Calculated properties

With r²SCAN+rVV10, we obtain for Fe_5 on hydroxylated monoclinic HfO2(-111), terminal OH density 2.3 nm⁻², bridging OH density 2.3 nm⁻² (most stable configuration found, no reaction with the surface) (remark: this method missed its lab check; rests on an intact structure that is metastable against reacting with the surface) a binding energy per atom against isolated adatoms (positive if bound) of 0.93 eV, an energy to detach one atom as an isolated adatom of 1.73 eV, an energy per atom relative to the bulk metal of 1.87 eV, a binding energy per atom against free atoms (positive if bound) of 3.02 eV and an energy to split into adsorbed clusters of 3 and 2 atoms of 1.85 eV.